SiP in P63/mmc | rev-vdW-DF2 | formation energy: 0.07 eV per atom; vs measured: SiP (Cmc21): formation enthalpy = -62 kJ/mol (298 K, relative to white phosphorus)
tetragonal Ba₂HfS₂Te₂ in I4/mmm, tetragonal | SevenNet-l3i5 (machine-learned potential) | formation energy: -1.76 eV per atom
hexagonal ordered W₀.₂₅Mo₀.₇₅C in P-6m2, hexagonal | AM05 | formation energy: -0.22 eV per atom
tetragonal Ti₃TaIn₂ in P4/mmm, tetragonal | SCAN+rVV10 | formation energy: -0.26 eV per atom
Ti5NbN6 in P-3m1 | GGA-PBEsol | formation energy: -1.80 eV per atom
Ti2SiGe3 in C2 | GGA-PBEsol | formation energy: -0.55 eV per atom
monoclinic La₄Se₃SCl₄ in Pm, monoclinic | SevenNet-l3i5 (machine-learned potential) | formation energy: -2.24 eV per atom
monoclinic ordered Sn₀.₁Ge₀.₁Si₀.₈ in Cm, monoclinic | N12 | formation energy: 0.06 eV per atom